Calculated properties

According to LDA, P42/nmc-phase Hf0.25Zr0.75O2 whose cation sites are 3.12% Ca and whose O sites are 1.56% vacant, the vacancies compensating the dopant (fully relaxed Zr24Hf7CaO63 supercell, one special quasi-random structure) (remark: the same calculation in r2SCAN+rVV10 missed its lab check) has an energy relative to the polar orthorhombic Pca2_1 phase of 7.2 meV per formula unit.

According to r²SCAN + T-matrix and Boltzmann transport, a Pd_i center in diamond cubic silicon [Fd-3m, cubic] (charge-neutral) (remark: this method missed its lab check; rough, as an atom is too loosely held to be harmonic) has a phonon thermal conductivity at 300 K and a defect density of 1 × 10¹⁷ cm⁻³ of 163 W m⁻¹ K⁻¹, a phonon heat conductivity for 1 × 10¹⁸ defects per cubic centimetre at 300 K of 156 W m⁻¹ K⁻¹, a 300 K lattice thermal conductivity at a defect density of 1E19 cm-3 of 128 W m⁻¹ K⁻¹, a 300 K lattice thermal conductivity at a defect density of 1E20 cm-3 of 61.6 W m⁻¹ K⁻¹ and a phonon thermal conductivity at 300 K and a defect density of 1 × 10²¹ cm⁻³ of 15.6 W m⁻¹ K⁻¹.

According to rev-vdW-DF2, the reaction Ru(Me-amd)2(CO)2* + O* → Ru(CH3NC(CH3)NCH2)(Me-amd)(CO)2* + OH* on Ru(10-15) precovered with 5.9 O per nm² (1.69 nm² cell, Me-amd: N,N'-dimethylacetamidinate) (remark: the layer rearranges into a higher form than its reference, and a lower one may exist; the search may have missed a lower arrangement of the layer) has a breaking C-H bond distance at the TS of 1.46 Å, a dTS(H-O), forming bond of 1.20 Å, a magnitude of the TS imaginary frequency with the slab atoms held fixed of 1542 cm-1, a net adsorbate charge at the transition state from Bader analysis of -1.08 e and a ZPE difference between transition state and initial state of -0.19 eV.

According to transition-state theory on RPBE//r²SCAN+rVV10, the etch step Br2(g) → Br (on 1 Ge) + Br (on 1 O) (Br2 breaking its Br-Br bond) on rutile-structured GeO2 (110) surface without adsorbates (supercell cross-section 1.07 nm²) (remark: not checked against measurements; may be too low, as electrons may enter the slab's coarsely sampled conduction band; sensitive to the slab's thickness) has a log10(r/s⁻¹) for barrier crossing per vacant site from the gas at 1 Torr and 250 °C of -13.2 and a log10(r/s⁻¹) for barrier crossing per vacant site from the gas at 1 Torr and 600 °C of -7.2.

At the LAK on r²SCAN geometries level, an O atom (bonded to 3 In; 3.39 Å from the defect) at interstitial H (charge -1; as H on metal; nearest metals Ga at 1.6 Å, In at 2.3 Å, In at 3.0 Å, Ga at 3.4 Å and In at 3.5 Å) in amorphous InGaO_x (In/Ga = 3/1) (remark: such values missed their lab check; a learned potential made the glass; usually not the lowest form at this charge; includes a lasting rearrangement of the glass) shows a ¹⁷O NMR quadrupolar coupling parameter C_Q of 3.41 MHz.

At the r²SCAN ΔSCF on r²SCAN+rVV10 geometries level, an N atom (bonded to 3 Si) of intact adsorbed trisilylamine on HfO2(-111) (monoclinic, fluorinated, F coverage 18.3 nm⁻²) (at a coverage of 0.76/nm²) (remark: its lab check passed, but had no case like this; the surface is metastable, as it has a lower form; a bond of the surface opens) shows a binding energy Eb of the nitrogen 1s level with respect to the vacuum level of the surface without adsorbates (calibrated to one measured line) of 403.71 eV.

At the r2SCAN level, a Mo_Si center in titanium monosilicide (TiSi) [Pnma, orthorhombic] (remark: not checked against measurements) shows a defect formation energy of dissolved Mo, chemical potentials fixed by bulk Mo and bulk Si of 2.96 eV.

According to ωB97M-V/SMD//B3LYP-D4, oxidation of the Ge-H bond of Ge(GeH3)3-H (Ge cluster model) by H2O2(aq) with NH3(aq) (3 extra waters included explicitly, relative to the preassociated etchant at 1 M, single-step oxidation path) (remark: this method missed its lab check) has a ΔG of the reactant complex vs. separated reactants (25 °C) of 23.7 kJ/mol and a Gibbs free energy of the product complex relative to the separated reactants at 25 °C of -329.6 kJ/mol.

At the r2SCAN level, Y diffusion along the Σ11 (113)[1-10] symmetric tilt grain boundary in fcc Ir (remark: this method missed its lab check) shows an activation energy for diffusion along [1-10] (including any defect formation energy) of 3.57 eV, an activation energy for diffusion along [33-2] (including any defect formation energy) of 4.22 eV, a minimum activation energy over directions, referenced to bulk diffusion of -0.13 eV and a Qgb − Qv + E_seg (minimum over directions, E_seg < 0 for segregation) of -1.43 eV.

According to transition-state theory on HSE06-D3(BJ)//r²SCAN+rVV10, the reaction O-H* + O-GeCl3* → (O)2GeCl2* + HCl (later ligand exchange; following O-H* + GeCl4 → O-GeCl3* + HCl; the grafted Ge is bonded to one O of the surface) on OH-covered a-SiO2 with 4.1 OH nm⁻² (periodic surface cell, 1.45 nm²) (remark: r2SCAN+rVV10 missed its lab check on barriers; a higher saddle may lie on the way; one patch of a glass that a learned potential made) has a common logarithm of the reaction rate constant over the barrier (s⁻¹) at T = 100 °C of -4.1, a common logarithm of the reaction rate constant over the barrier (s⁻¹) at T = 200 °C of -0.7, a common logarithm of the reaction rate constant over the barrier (s⁻¹) at T = 300 °C of 1.6 and a common logarithm of the reaction rate constant over the barrier (s⁻¹) at T = 400 °C of 3.2.

At the HSE06 ΔSCF on r²SCAN geometries level, a Hg_Ga center in zinc-blende gallium(III) arsenide [F-43m, cubic] (charge -1, atom: Ga with 4 As at 2.41 to 2.46 Å, 4.0 Å from the defect) (remark: such values missed their lab check, which had only other elements; one k-point can split like atoms by about 0.3 eV) shows a change in gallium 2p binding energy from its perfect-crystal value of -0.29 eV.

At the LAK on r²SCAN geometries level, an O atom (bonded to 1 Ga and 2 Zn; 3.98 Å from the defect) at an O vacancy (charge +2; the missing O was bonded to 2 Ga and 1 Zn; nearest metals Ga at 3.0 Å, Zn at 3.0 Å, Ga at 3.0 Å, Ga at 3.0 Å and Ga at 3.7 Å) in amorphous GaZnO_x (Ga/Zn = 1/1) (remark: such values missed their lab check; a learned potential made the glass; includes a lasting rearrangement of the glass) shows a ¹⁷O NMR quadrupolar coupling parameter C_Q of 4.22 MHz.

According to DD-r²SCAN, a vanadium substitutional on lanthanum in hexagonal lanthana [P-3m1, trigonal] (spin magnetic moments of 3 and 4 μB in charge states -1 and -2, respectively, metastable in charge state -1) (remark: it has rearranged away from the named sites; the host also self-traps holes; such values missed their lab check) has a vertical photoluminescence energy for hole capture at charge -2 of 3.99 eV.

According to r2SCAN, SnS-structured monolayer SnGeSeTe with Ge and Se uppermost and Sn and Te lowermost (structural relaxation initialized in a polar state) (remark: not checked against measurements; another form is lower than the polar one) has a valence band edge Ev relative to the vacuum above the top surface of -4.905 eV and a CBM vs. vacuum (top surface) of -3.787 eV.

At the HSE06 level, the Y_Al-Mg_Al associate in wurtzite aluminum nitride [P63mc, hexagonal] (most stable configuration of each charge state) (remark: not checked against measurements) shows a minimum eigenvalue of the elastic dipole tensor P(q = +1), electron chemical potential at the VBM (positive for a defect that expands the host) of 20.2 eV, an intermediate principal double-force moment of the defect (elastic dipole, positive = expansive), charge +1, Fermi level at the top of the valence band of 22.0 eV and a largest elastic dipole eigenvalue at charge +1, Fermi energy at the valence-band maximum (positive if the lattice expands) of 24.5 eV.

According to PBEsol on r²SCAN+rVV10 geometries, a polar o-phase (Pca21) ZrO2 (001) film with 6 layers of metal ions and vacuum on both sides (c polar, 53 Å² 1×2 cell, 2 × (OH⁻ on the P+ surface, H⁺ on the P− surface), 2 La replacing Zr in the outermost cation layer at P−, 1 oxygen vacancy per cell) (remark: not checked against measurements; sensitive to the arrangement of H) has a doping-induced change in the vacuum level difference (positive polar surface minus negative polar surface) of 0.44 eV.